{"formula": "Ca2La3Ge3", "sg": "P63/mcm", "case": "(10-12) surface", "xc": "DFT-r2SCAN", "surface energy γ [J m⁻²]": 0.8}
{"formula": "Ta6Mo", "sg": "C2/m", "case": "(100) surface", "xc": "r2SCAN+rVV10", "surface energy γ [J m⁻²]": 3.1}